First-principles data

Within MS1, Zn2SnGePAs3 [P1] (remark: doubtful: the cell isn't fully relaxed) is found to have a volume of 23.4 Å³ per atom.
EuGe2-type BaSi2 (-1.2% uniaxial strain along [0001]) was studied in PET-OMat-S (machine-learned potential), where its lowest optical phonon at the zone centre (negative if imaginary) equals 135.7 cm⁻¹.